Crystal & Theory & Valence band lineup (film measured from the substrate) [eV] & Conduction band lineup (film measured from the substrate) [eV] \\
\hline
BiI$_3$(0001) [R-3]/SbI$_3$(0001) [R-3] heterojunction & r²SCAN+rVV10 with HSE06 band edges & -0.418 & -0.605 \\
TiO$_2$(112) [I4$_1$/amd]/Cu$_2$WS$_4$(001) [I-42m] heterojunction & r²SCAN+rVV10 with HSE06 band edges & -1.90 & -0.612 \\
AgCl(100) [Fm-3m]/LaTaO$_4$(100) [P2$_1$/c] heterojunction, coincidence cell 3 & r²SCAN+rVV10 with HSE06 band edges & 1.14 & -1.50 \\
Al$_2$O$_3$(01-12) [R-3c]/LiRhO$_2$(0001) [R-3m] heterojunction & r²SCAN+rVV10 with HSE06 band edges & -1.89 & 2.92 \\